Calculated properties

| formula | space group | case | functional | remark | result |
|---|---|---|---|---|---|
| MgSc$_4$C$_2$S | #187 | - | r2SCAN meta-GGA | - | formation energy -1.03 eV per atom |
| ZrCo$_2$P$_2$ | #164 | [11$\bar{2}$0] axis strained by +3%, remaining dimensions unchanged | LAK | - | density of states within about 0.2 eV of the Fermi level 0.829 states/eV per atom |
| CdHgSeS | #9 | - | Stillinger-Weber (force field) | - | bulk modulus 58 GPa |
| KMgBi | #129 | under 4 GPa | DFT (PBEsol) | without LO-TO splitting | highest zone-center phonon frequency 276 cm⁻¹ |
| Al4P3As | P-4m2 | +0.8% uniaxial strain along [100] | OFR2 | - | volume 21.0 Å³ per atom |
| InAl$_5$N$_4$P$_2$ | #156 | using the GaAl$_5$N$_4$P$_2$ cell parameters | HSE06 hybrid DFT | - | calculated band gap 0.00 eV |
| Ba$_2$NiGe | #160 | - | DFT (PBEsol) | without LO-TO splitting | highest zone-center phonon frequency 193 cm⁻¹ |
| La$_4$Sc | #166 | under 1.5 GPa | HSE03 | - | calculated band gap 0.00 eV |
| Al$_3$N$_2$P | #156 | - | BEEF-vdW | - | bulk modulus 125 GPa |
| SrHfP$_2$O$_8$ | #164 | - | TM | - | hole mass (harmonic mean over directions) 2.257 m_e |
| CsAgTe | #187 | - | PET-OMAD-S (machine-learned potential) | - | elastic constant C44 10.04 GPa; Poisson's ratio (Hill average) 0.264; longitudinal speed of sound in a polycrystal 2.759 km/s; transverse speed of sound in a polycrystal 1.562 km/s; elastic Debye temperature 156.4 K |
| TiCu$_3$ | #225 | - | MACE-MPA-0 (machine-learned potential) | - | lowest optical phonon at the zone centre (negative if imaginary) 140.2 cm⁻¹ |
| Ge2Sn4Se5Te | P3m1 | -0.5% biaxial strain in the (11-20) plane | r2SCAN meta-GGA | without LO-TO splitting | highest zone-center phonon frequency 181 cm⁻¹ |
| Sc$_2$InAlN$_4$ | #166 | [0001] axis strained by +2%, remaining dimensions unchanged | DFT (PBEsol) | - | mean distance to the nearest neighbour 2.201 Å; shortest distance from Al to its first shell of neighbours 2.146 Å; longest distance from Al to its first shell of neighbours 2.146 Å |
| Na$_2$ThP$_2$ | #164 | uniaxially strained by +1.5% along [0001] | PET-OMat-S+D3(BJ) (machine-learned potential) | - | energy relative to the unstrained cell 0.797 meV/atom; uniaxial stress, positive in tension 0.713 GPa |
| Ti$_3$Zn$_2$Al | #65 | - | DFT (PBEsol) | - | lowest optical phonon at the zone centre (negative if imaginary) 132.3 cm⁻¹ |